Compound  Case  Method  Remark  Passivation reaction energy (negative if exothermic) exchanging atoms with N2 molecules (Fermi level at mid-gap of amorphous InGaZnO4) [eV]  Passivation reaction energy (negative if exothermic) from NH3, releasing 3/2 H2 (Fermi level at mid-gap of amorphous InGaZnO4) [eV]
V_O with added N near the a-Al$_{2}$O$_{3}$/a-InGaZnO$_{4}$ interface  in the amorphous Al$_{2}$O$_{3}$, 1.2 Å away from interface 1  HISS  one site in one model; includes a wider rearrangement of the stack; a lower structure may be missing; not checked against measurements  2.84  4.06